optB88-vdW run on tetragonal Ta4VMo in I4/mmm (remark: doubtful: it includes the strain energy of another functional's geometry) finished: formation energy referenced to the P4/mmm phases of Ta2Mo and Ta2V = 3.396 meV/atom
optB88-vdW run on tetragonal Ta8V3Mo in I4mm (remark: doubtful: it includes the strain energy of another functional's geometry) finished: formation energy referenced to the P4/mmm phases of Ta2Mo and Ta2V = 1.026 meV/atom